Calculated properties

r2SCAN with HSE06's shift predicts that a-H42Si58 (2.048 g/cc) (remark: a learned potential made the glass; this method failed a lab check: refractive index) has a n(633 nm) of 3.409.
r2SCAN with HSE06's shift predicts that amorphous C42H38Si20 at 1.553 g/cm³ (remark: a learned potential made the glass; this method failed a lab check: refractive index) has a n(633 nm) of 1.797.
r2SCAN with HSE06's shift predicts that a-B43H27N30 (2.656 g/cc) (remark: a learned potential made the glass; this method failed a lab check: refractive index) has a n(633 nm) of 2.451.
r2SCAN with HSE06's shift predicts that a-In2O3-Ga2O3-ZnO (molar ratio 46.7:20:33.3) (remark: a learned potential made the glass) has a n(633 nm) of 2.081.
r2SCAN with HSE06's shift predicts that a-SiO2–HfO2–La2O3 (43.7 mol% SiO2, 41.4 mol% HfO2, 14.9 mol% La2O3) (remark: a learned potential made the glass) has a n(633 nm) of 1.859.
r2SCAN with HSE06's shift predicts that a-B54H18Si28 (1.640 g/cc) (remark: a learned potential made the glass; this method failed a lab check: refractive index) has a n(633 nm) of 2.853.
r2SCAN with HSE06's shift gives amorphous Zn70In17Sn13 oxide (remark: a learned potential made the glass) a n(633 nm) of 2.102.
r2SCAN with HSE06's shift gives a-ZnO–In2O3–ZrO2–Ga2O3 (57.1 mol% ZnO, 16.1 mol% In2O3, 18.6 mol% ZrO2, 8.1 mol% Ga2O3) (remark: a learned potential made the glass) a n(633 nm) of 2.057.
r2SCAN with HSE06's shift gives a-In2O3-Ga2O3-ZnO (molar ratio 62.8:14.2:23) (remark: a learned potential made the glass) a n(633 nm) of 2.119.
r2SCAN with HSE06's shift gives amorphous In40Sn29Ge19Zn12 oxide (remark: a learned potential made the glass) a n(633 nm) of 2.026.
r2SCAN with HSE06's shift predicts that a-Al2O3–SiO2–Y2O3–La2O3 (42.5 mol% Al2O3, 33.3 mol% SiO2, 12.5 mol% Y2O3, 11.7 mol% La2O3) (remark: a learned potential made the glass) has a n(633 nm) of 1.745.
r2SCAN with HSE06's shift predicts that a-ZnO–SiO2–SnO2 (75 mol% ZnO, 17 mol% SiO2, 8 mol% SnO2) (remark: a learned potential made the glass) has a n(633 nm) of 1.890.
r2SCAN with HSE06's shift predicts that a-In2O3–HfO2 (86.9 mol% In2O3, 13.1 mol% HfO2) (remark: a learned potential made the glass) has a n(633 nm) of 2.134.
r2SCAN with HSE06's shift predicts that amorphous In46Ga28Zn20Zr6 oxide (remark: a learned potential made the glass) has a n(633 nm) of 2.054.
r2SCAN with HSE06's shift predicts that a-Si11C69O7H13 (at.%, 2.649 g/cc) (remark: a learned potential made the glass; this method failed a lab check: refractive index) has a n(633 nm) of 3.116.
r2SCAN with HSE06's shift predicts that amorphous Sn49Ga40In11 oxide (remark: a learned potential made the glass) has a n(633 nm) of 2.018.
r2SCAN with HSE06's shift gives a-ZnO–SnO2–MgO (58 mol% ZnO, 31 mol% SnO2, 11 mol% MgO) (remark: a learned potential made the glass) a n(633 nm) of 2.042.
r2SCAN with HSE06's shift predicts that a-ZnO–In2O3–WO3 (70.6 mol% ZnO, 17.6 mol% In2O3, 11.8 mol% WO3) (remark: a learned potential made the glass) has a n(633 nm) of 2.095.
r2SCAN with HSE06's shift predicts that amorphous Si53Na25La12Ca10 oxide (remark: a learned potential made the glass) has a n(633 nm) of 1.615.
r2SCAN with HSE06's shift gives a-In2O3-SnO2 (molar ratio 68.1:31.9) (remark: a learned potential made the glass) a n(633 nm) of 2.134.
r2SCAN with HSE06's shift predicts that amorphous In81Ge13Zn6 oxide (remark: a learned potential made the glass) has a n(633 nm) of 2.106.
r2SCAN with HSE06's shift predicts that amorphous Si50H30N12B8 at 2.081 g/cm³ (remark: a learned potential made the glass; this method failed a lab check: refractive index) has a n(633 nm) of 3.249.
r2SCAN with HSE06's shift predicts that a-Si53C47 (2.670 g/cc) (remark: a learned potential made the glass; this method failed a lab check: refractive index) has a n(633 nm) of 3.067.
r2SCAN with HSE06's shift gives a-SnO2–In2O3–GeO2–Al2O3 (63.6 mol% SnO2, 11 mol% In2O3, 20.8 mol% GeO2, 4.6 mol% Al2O3) (remark: a learned potential made the glass) a n(633 nm) of 2.003.